Simulation summary

DFT (PBEsol) gives ordered Mg$_{0.5}$Zn$_{0.5}$SnTe$_2$ (Fmm2, #42) a theoretical band gap of 0.25 eV.

DFT (PBEsol) gives Ti substituting for Al (site 1 of 3) in WAl5 (P6322) (1 in 40) a density of states within about 0.4 eV of the Fermi level of 0.233 states/eV per atom.

AM05 gives Li4Pb2SnGeS4Se4 (P2) (remark: doubtful: it includes the strain energy of another functional's geometry) a formation energy of -0.73 eV/atom.

SevenNet-l3i5 (machine-learned potential) predicts that the Ga$_2$Rh$_3$V(110) surface (P4/mmm, #123) (film thickness 4.0 Å) has a surface energy of 1.51 J/m2.

r2SCAN+SOC predicts that a neutral Sb monovacancy in Ti$_4$SbN$_2$S (P$\bar{6}$m2, #187) (32-atom supercell, referenced to the pure elements) has a formation energy of 1.29 eV.

DFT (r2SCAN) gives In substituting for Hg in HgSr$_2$O$_2$Br$_2$ (C2/m, #12) (1 in every 4 substituted) (remark: doubtful: two programs disagree under PBEsol) a substitution energy of 0.17 eV.

BEEF-vdW gives HfLa$_2$MgO$_6$ (R$\bar{3}$, #148) a hole mass (harmonic mean over directions) of 1.138 m_e.

DFT (r2SCAN) predicts that F substituting for O (4-fold site) in Ba2CaMoO6 (C2/m) (1 in 18) has a substitution energy of -0.93 eV.

DFT (r2SCAN) predicts that InAgSeSO8 (Cm) has a mean electron effective mass of 0.47 m_e.

MACE-MPA-0 (machine-learned potential) predicts that the Ga$_4$BP$_4$Sb(11$\bar{2}$0) surface (R3m, #160) (film thickness 3.8 Å) has a surface energy of 0.38 J/m2.

DFT (PBEsol) predicts that Ni$_5$Pt$_4$Ir (P4/mmm, #123) has an elastic constant C13 of 208.6 GPa, an elastic constant C33 of 325.9 GPa, an elastic constant C44 of 143.5 GPa, a largest spin moment on one atom of 0.632 μB, a Poisson's ratio (Hill average) of 0.312 and a longitudinal speed of sound in a polycrystal of 4.999 km/s.

r2SCAN+rVV10 gives Be3HgTe4 (P-43m) a formation energy of -0.33 eV/atom.

SCAN+rVV10 gives Ba$_2$SeH$_2$ (P$\bar{3}$m1, #164) (remark: doubtful: it includes the strain energy of another functional's geometry) a formation energy of -1.30 eV/atom.

DFT (r2SCAN) predicts that Mn substituting for Si in post-perovskite magnesium metasilicate (1 in every 6 substituted) has a net spin moment of the cell of 2.999 μB and a largest spin moment on one atom of 2.788 μB.

DFT (PBEsol) gives the (100) surface of FeB (Cmcm) (8.5 Å film) a density of states within about 0.2 eV of the Fermi level of 0.848 states/eV per atom, a spin polarisation near the Fermi level of -56.32 % and a largest spin moment on one atom of 1.846 μB.

rVV10 gives a neutral Te-on-S antisite (site 3 of 3) in Mo2V2S3Te5 (P3m1) (36-atom cell) a density of states within about 0.4 eV of the Fermi level of 0.375 states/eV per atom, a spin polarisation near the Fermi level of -18.35 %, a net spin moment of the cell of 4.941 μB and a largest spin moment on one atom of 0.882 μB.

MACE-MPA-0 (machine-learned potential) predicts that Co$_4$TaTi$_5$ (P4/mmm, #123) has a bulk modulus of 161 GPa.

DFT (r2SCAN) predicts that a neutral O vacancy (site 2 of 2) in SrCaCr2O8 (I-4m2) (36-atom cell, from the pure elements) has a formation energy of 3.95 eV.

DFT-LDA gives La3Y2LuO9 (P3m1) (remark: doubtful: it includes the strain energy of another functional's geometry) a formation energy of -3.52 eV/atom.

rev-vdW-DF2 gives a two-dimensional structure of NiPtS$_4$ (P2/m, #10) (number of layers: 1) a formation energy of -0.33 eV/atom.

DFT (PBEsol) predicts that the (110) surface of VWCr2 (Fm-3m) (4.2 Å film) has a density of states within about 0.2 eV of the Fermi level of 1.595 states/eV per atom.

DFT (PBEsol) predicts that InFeTi$_2$ (P4/mmm, #123) has a theoretical band gap of 0.00 eV.

HISS predicts that the (110) surface of K3BAs2 (C2/c) (6.3 Å film) has a theoretical band gap of 1.89 eV.

MACE-MPA-0 (machine-learned potential) predicts that Rh$_5$Y$_4$Sr (P4/mmm, #123) has a shear modulus (Hill average) of 35.07 GPa, a Young's modulus (Hill average) of 93.28 GPa, an elastic constant C11 of 141.8 GPa, an elastic constant C12 of 67.51 GPa, an elastic constant C13 of 64.71 GPa and an elastic constant C33 of 144.5 GPa.

PET-OMat-S (machine-learned potential) gives Ag$_2$CoNb$_4$ (Cmmm, #65) a bulk modulus of 154 GPa.

DFT (r2SCAN) gives Co substituting for Zn (5-fold site) in ordered BaMg$_{0.5}$Zn$_{1.5}$Ga$_2$ (C222, #21) (1 in every 9 substituted) a density of states within about 0.4 eV of the Fermi level of 0.553 states/eV per atom.

BEEF-vdW gives S substituting for Se (3-fold site) in Sb$_5$Se$_8$ (F$\bar{4}$3m, #216) (1 in every 32 substituted) (remark: doubtful: the cells may differ in a second way, such as a distortion that only some of them made, so their differences needn't come from the stated change) a density of states within about 0.4 eV of the Fermi level of 0.231 states/eV per atom.

DFT (r2SCAN) predicts that a neutral Cl monovacancy in PdPbCs$_2$Cl$_6$ (Fm$\bar{3}$m, #225) (supercell of 40 atoms) has a mean outward shift of the defect site's first shell of neighbours of -0.161 Å and a largest shift of a host atom of 0.353 Å.

DFT (PBEsol) predicts that N substituting for O (next to 3 Ge) in TiGeO$_4$ (Pmmm, #47) (N doping level: 12.5%) has a net spin moment of the cell of 1 μB and a largest spin moment on one atom of 0.666 μB.

hybrid DFT (HSE06) gives Ga substituting for Zn (site 5 of 5) in Zn$_5$CdSe$_4$Te$_2$ (Cm, #8) (1 in every 15 substituted) (remark: doubtful: it includes the strain energy of another functional's geometry) a substitution energy of 1.59 eV.

hybrid DFT (HSE06) predicts that the CaGeSeO$_6$(11$\bar{2}$0) surface (P312, #149) (film thickness 7.3 Å) has an electron affinity of 4.17 eV.

HSE12s gives FeTeS (P2/m, #10) a theoretical band gap of 0.00 eV.